orthorhombic AsLi3Sb2Zn3 (space group Imm2, orthorhombic) / a calculation of effective masses (r²SCAN on HSE06's structure, without spin-orbit coupling) / m_h* along the lightest direction: 0.12 m₀ / maximum eigenvalue of the hole effective-mass tensor: 1.50 m₀ / energy separation between the highest and second-highest valence bands at the VBM k-point: 0.10 eV / minimum interband spacing to the next-higher band over near-edge electron states: 0.95 eV / minimum splitting between the top two valence bands near the VBM: 0.02 eV / larger of the average electron and hole effective masses in r2SCAN: 0.25 m₀
rhombohedral LaO2Tl (space group R-3m, rhombohedral) / a calculation of effective masses (r²SCAN on HSE06's structure, without spin-orbit coupling) / m_h* along the lightest direction: 0.74 m₀ / maximum eigenvalue of the hole effective-mass tensor: 0.84 m₀ / energy separation between the highest and second-highest valence bands at the VBM k-point: 0.62 eV / minimum interband spacing to the next-higher band over near-edge electron states: 2.38 eV / minimum splitting between the top two valence bands near the VBM: 0.54 eV
tetragonal potassium palladium(II) chloride (K2PdCl4) (space group P4/mmm, tetragonal) / a calculation of effective masses (r²SCAN on HSE06's structure, without spin-orbit coupling) / m_h* along the lightest direction: 1.60 m₀ / maximum eigenvalue of the hole effective-mass tensor: 31.03 m₀ / energy separation between the highest and second-highest valence bands at the VBM k-point: 0.34 eV / minimum interband spacing to the next-higher band over near-edge electron states: 4.05 eV / minimum splitting between the top two valence bands near the VBM: 0.00 eV / r2SCAN max(m_e*, m_h*) over all directions: 31.03 m₀
monoclinic sodium metathioantimonite (space group C2/c, monoclinic) / a calculation of effective masses (r²SCAN on HSE06's structure, without spin-orbit coupling) / m_h* along the lightest direction: 0.31 m₀ / maximum eigenvalue of the hole effective-mass tensor: 0.91 m₀ / energy separation between the highest and second-highest valence bands at the VBM k-point: 0.83 eV / minimum interband spacing to the next-higher band over near-edge electron states: 0.00 eV / minimum splitting between the top two valence bands near the VBM: 0.76 eV / larger of the average electron and hole effective masses in r2SCAN: 0.46 m₀
kyawthuite (bismuth antimonate) (space group C2/c, monoclinic) / a calculation of effective masses (r²SCAN on HSE06's structure, without spin-orbit coupling) / m_h* along the lightest direction: 0.96 m₀ / maximum eigenvalue of the hole effective-mass tensor: 16.61 m₀ / energy separation between the highest and second-highest valence bands at the VBM k-point: 0.21 eV / minimum interband spacing to the next-higher band over near-edge electron states: 0.61 eV / minimum splitting between the top two valence bands near the VBM: 0.10 eV
MgZnO2 (space group I41/amd) / a calculation of effective masses (r²SCAN on HSE06's structure, without spin-orbit coupling) / m_h* along the lightest direction: 0.64 m₀ / energy separation between the highest and second-highest valence bands at the VBM k-point: 0.02 eV / minimum interband spacing to the next-higher band over near-edge electron states: 3.30 eV / minimum splitting between the top two valence bands near the VBM: 0.00 eV
NaLuS2 (space group R-3m) / a calculation of effective masses (r²SCAN on HSE06's structure, without spin-orbit coupling) / m_h* along the lightest direction: 0.60 m₀ / maximum eigenvalue of the hole effective-mass tensor: 4.84 m₀ / energy separation between the highest and second-highest valence bands at the VBM k-point: 0.00 eV / minimum vertical separation between the two lowest conduction bands near the CBM (r2SCAN): 2.69 eV / minimum splitting between the top two valence bands near the VBM: 0.00 eV
thiogallate-type cadmium aluminum sulfide / a calculation of effective masses (r²SCAN on HSE06's structure, without spin-orbit coupling) / m_h* along the lightest direction: 2.83 m₀ / maximum eigenvalue of the hole effective-mass tensor: 3.03 m₀ / energy separation between the highest and second-highest valence bands at the VBM k-point: 0.34 eV / minimum vertical separation between the two lowest conduction bands near the CBM (r2SCAN): 0.56 eV / minimum splitting between the top two valence bands near the VBM: 0.05 eV / energy separation between the CBM and the opposite-spin conduction band edge: 0.00 eV
zinc-blende gallium mononitride (space group F-43m, cubic) / a calculation of effective masses (r²SCAN on HSE06's structure, without spin-orbit coupling) / m_h* along the lightest direction: 0.92 m₀ / maximum eigenvalue of the hole effective-mass tensor: 0.92 m₀ / energy separation between the highest and second-highest valence bands at the VBM k-point: 0.00 eV / minimum interband spacing to the next-higher band over near-edge electron states: 5.00 eV / minimum splitting between the top two valence bands near the VBM: 0.00 eV [experimental value: GaN (phase not stated): hole mass = 0.6 m_e (4 K)]
rhombohedral Mg2P2Se6 (space group R-3, rhombohedral) / a calculation of effective masses (r²SCAN on HSE06+D3's structure, without spin-orbit coupling) / m_h* along the lightest direction: 0.65 m₀ / energy separation between the highest and second-highest valence bands at the VBM k-point: 0.45 eV / minimum interband spacing to the next-higher band over near-edge electron states: 0.20 eV / minimum splitting between the top two valence bands near the VBM: 0.25 eV / energy separation between the CBM and the opposite-spin conduction band edge: 0.00 eV / energy separation between the VBM and the opposite-spin valence band edge: 0.00 eV
rhombohedral CaCdS2 (space group R-3m, rhombohedral) / a calculation of effective masses (r²SCAN on HSE06's structure, without spin-orbit coupling) / m_h* along the lightest direction: 0.54 m₀ / maximum eigenvalue of the hole effective-mass tensor: 1.39 m₀ / energy separation between the highest and second-highest valence bands at the VBM k-point: 0.00 eV / minimum vertical separation between the two lowest conduction bands near the CBM (r2SCAN): 1.60 eV / minimum splitting between the top two valence bands near the VBM: 0.00 eV
K2AgPdCl5 (space group P4/mmm) / a calculation of effective masses (r²SCAN on HSE06's structure, without spin-orbit coupling) / m_h* along the lightest direction: 0.56 m₀ / maximum eigenvalue of the hole effective-mass tensor: 0.75 m₀ / energy separation between the highest and second-highest valence bands at the VBM k-point: 0.66 eV / minimum interband spacing to the next-higher band over near-edge electron states: 3.93 eV / minimum splitting between the top two valence bands near the VBM: 0.50 eV / r2SCAN max(m_e*, m_h*) over all directions: 0.75 m₀
CdSbAsO6 (space group P312) / a calculation of effective masses (r²SCAN on HSE06's structure, without spin-orbit coupling) / m_h* along the lightest direction: 2.65 m₀ / maximum eigenvalue of the hole effective-mass tensor: 7.83 m₀ / energy separation between the highest and second-highest valence bands at the VBM k-point: 0.19 eV / minimum interband spacing to the next-higher band over near-edge electron states: 3.66 eV / minimum splitting between the top two valence bands near the VBM: 0.01 eV
orthorhombic AsGePZn (space group Pmc2_1, orthorhombic) / a calculation of effective masses (r²SCAN on HSE06's structure, without spin-orbit coupling) / m_h* along the lightest direction: 0.16 m₀ / maximum eigenvalue of the hole effective-mass tensor: 0.96 m₀ / energy separation between the highest and second-highest valence bands at the VBM k-point: 0.22 eV / minimum interband spacing to the next-higher band over near-edge electron states: 0.06 eV / minimum splitting between the top two valence bands near the VBM: 0.15 eV / larger of the average electron and hole effective masses in r2SCAN: 0.35 m₀
cubic magnesium orthogermanate (Mg2GeO4) (space group Fd-3m, cubic) / a calculation of effective masses (r²SCAN on HSE06's structure, without spin-orbit coupling) / m_h* along the lightest direction: 2.55 m₀ / maximum eigenvalue of the hole effective-mass tensor: 2.55 m₀ / energy separation between the highest and second-highest valence bands at the VBM k-point: 0.00 eV / minimum interband spacing to the next-higher band over near-edge electron states: 1.47 eV / minimum splitting between the top two valence bands near the VBM: 0.00 eV / energy separation between the CBM and the opposite-spin conduction band edge: 0.00 eV
cubic double perovskite lead scandium antimonate / a calculation of effective masses (r²SCAN on HSE06's structure, without spin-orbit coupling) / m_h* along the lightest direction: 0.81 m₀ / maximum eigenvalue of the hole effective-mass tensor: 0.81 m₀ / energy separation between the highest and second-highest valence bands at the VBM k-point: 0.08 eV / minimum interband spacing to the next-higher band over near-edge electron states: 1.32 eV / minimum splitting between the top two valence bands near the VBM: 0.00 eV
orthorhombic Cd3O2S (space group Cmc2_1, orthorhombic) / a calculation of effective masses (r²SCAN on HSE06's structure, without spin-orbit coupling) / m_h* along the lightest direction: 0.89 m₀ / maximum eigenvalue of the hole effective-mass tensor: 2.54 m₀ / hole DOS mass: 1.81 m₀ / energy separation between the highest and second-highest valence bands at the VBM k-point: 0.07 eV / minimum splitting between the top two valence bands near the VBM: 0.00 eV
rhombohedral HfO3Sn (space group R-3, rhombohedral) / a calculation of effective masses (r²SCAN on HSE06's structure, without spin-orbit coupling) / m_h* along the lightest direction: 0.56 m₀ / maximum eigenvalue of the hole effective-mass tensor: 0.72 m₀ / energy separation between the highest and second-highest valence bands at the VBM k-point: 2.04 eV / minimum interband spacing to the next-higher band over near-edge electron states: 0.13 eV / minimum splitting between the top two valence bands near the VBM: 1.82 eV / energy separation between the CBM and the opposite-spin conduction band edge: 0.00 eV
tetragonal cadmium orthosilicate (Cd2SiO4) (space group I4/mmm, tetragonal) / a calculation of effective masses (r²SCAN on HSE06's structure, without spin-orbit coupling) / m_h* along the lightest direction: 0.97 m₀ / energy separation between the highest and second-highest valence bands at the VBM k-point: 0.61 eV / minimum vertical separation between the two lowest conduction bands near the CBM (r2SCAN): 3.38 eV / minimum splitting between the top two valence bands near the VBM: 0.50 eV
rhombohedral GeLi2O6Te (space group R3, rhombohedral) / a calculation of effective masses (r²SCAN on HSE06's structure, without spin-orbit coupling) / m_h* along the lightest direction: 4.40 m₀ / maximum eigenvalue of the hole effective-mass tensor: 8.09 m₀ / energy separation between the highest and second-highest valence bands at the VBM k-point: 0.16 eV / minimum vertical separation between the two lowest conduction bands near the CBM (r2SCAN): 3.09 eV / minimum splitting between the top two valence bands near the VBM: 0.02 eV
tetragonal Au2CaO4 (space group I4_1/a, tetragonal) / a calculation of effective masses (r²SCAN on HSE06's structure, without spin-orbit coupling) / m_h* along the lightest direction: 5.04 m₀ / maximum eigenvalue of the hole effective-mass tensor: 5.92 m₀ / energy separation between the highest and second-highest valence bands at the VBM k-point: 0.25 eV / minimum interband spacing to the next-higher band over near-edge electron states: 0.57 eV / minimum splitting between the top two valence bands near the VBM: 0.00 eV
Zn2SeBr2 (space group P-4m2) / a calculation of effective masses (r²SCAN on HSE06+D3's structure, without spin-orbit coupling) / m_h* along the lightest direction: 0.69 m₀ / energy separation between the highest and second-highest valence bands at the VBM k-point: 0.00 eV / minimum interband spacing to the next-higher band over near-edge electron states: 0.87 eV / minimum splitting between the top two valence bands near the VBM: 0.00 eV
Zn6SiO8 (space group P-42m) / a calculation of effective masses (r²SCAN on HSE06's structure, without spin-orbit coupling) / m_h* along the lightest direction: 2.26 m₀ / maximum eigenvalue of the hole effective-mass tensor: 7.65 m₀ / energy separation between the highest and second-highest valence bands at the VBM k-point: 0.00 eV / minimum interband spacing to the next-higher band over near-edge electron states: 2.73 eV / minimum splitting between the top two valence bands near the VBM: 0.00 eV
monoclinic HSTl (space group P2_1/m, monoclinic) / a calculation of effective masses (r²SCAN on HSE06's structure, without spin-orbit coupling) / m_h* along the lightest direction: 0.38 m₀ / maximum eigenvalue of the hole effective-mass tensor: 1.14 m₀ / energy separation between the highest and second-highest valence bands at the VBM k-point: 0.28 eV / minimum interband spacing to the next-higher band over near-edge electron states: 0.35 eV / minimum splitting between the top two valence bands near the VBM: 0.08 eV